DFT results

monoclinic Rb<sub>3</sub>Ca<sub>2</sub>TaO<sub>6</sub> (C2/m) by r2SCAN+U ΔSCF, scaled to measurement → estimated energy of the first Ce³⁺ 4f–5d absorption band 2.19 eV
Zn3Be4O7 (Cmc21) by DFT (r2SCAN) → D<sub>calc</sub> 4.69 g/cc, energy relative to the most stable decomposition products 50 meV/atom, crystal binding energy relative to isolated atoms 5.17 eV per atom
tetragonal ZnAl<sub>2</sub>SnP<sub>4</sub> (I-4) by derived from HSE06, and from the study of doping limits (r2SCAN, against HSE06's band edges) → energy difference between the n-type and p-type doping limits 1.02 eV
monoclinic LiCu<sub>3</sub>ZnSi<sub>2</sub>S<sub>7</sub> (Cc) by hybrid DFT (HSE06) → atomic volume 18.4 Å³/atom
orthorhombic magnesium metastannate (Ibca) by hybrid DFT (HSE06) → theoretical electronic band gap 3.96 eV [measured: MgSnO3 (phase not stated): optical gap = 3.38 eV (film, direct allowed, spray-deposited from 1:1 Mg:Sn solution, annealed at 500 C, Tauc plot)]
orthorhombic SrMg<sub>23</sub>O<sub>24</sub> (Cmmm) by hybrid DFT (HSE06) → E<sub>f</sub> -2.74 eV per atom
MgSc2Se4 (Cmcm) by DFT (r2SCAN) → B<sub>0</sub> 64 GPa
tetragonal Ga<sub>3</sub>BAs<sub>4</sub> (I-42m), (211) facet by DFT (r2SCAN) → specific surface energy 0.95 J/m^2
orthorhombic BaY<sub>2</sub>SiO<sub>3</sub>N<sub>2</sub> (Fmmm) by PBE0 → theoretical electronic band gap 3.76 eV
monoclinic Mg<sub>2</sub>SnGeP<sub>4</sub> (Pc), (010) facet by r2SCAN+rVV10 → ionization energy 5.65 eV
orthorhombic NiHfF<sub>7</sub> (P2<sub>1</sub>2<sub>1</sub>2<sub>1</sub>) by r2SCAN+rVV10 → B<sub>0</sub> 78 GPa
orthorhombic OsIrAl<sub>3</sub> (Cmcm) by revTPSS → net magnetic moment μ 0.00 μB per atom
orthorhombic Pt<sub>2</sub>PdSi (Cmcm), (151) facet by DFT (r2SCAN) → vacuum work function 5.26 eV
orthorhombic Ac<sub>3</sub>AgS<sub>2</sub> (Cmcm), (111) facet by r2SCAN+rVV10 → specific surface energy 0.81 J/m^2
hexagonal Y<sub>3</sub>CuSnS<sub>7</sub> (P6<sub>3</sub>) by derived from HSE06, and from the study of doping limits (r2SCAN, against HSE06's band edges) → energy difference between the n-type and p-type doping limits 1.29 eV
monoclinic CsKMnAs<sub>2</sub>O<sub>6</sub> (P2<sub>1</sub>) by r2SCAN+U → largest atomic magnetic moment 4.08 μB, μ_0M_s 0.00 T, E(lowest non-FM order) − E(FM) -2.9 meV per magnetic atom